First-principles data

Calculations on CoMoSi₄ (R3̄m) (at 1.5 GPa) with CHGNet 0.3.0 (machine-learned potential) (remark: doubtful: it relaxed to a cell whose proportions differ from the given one's by over 8%) yield a volume of 13.8 Å³ per atom.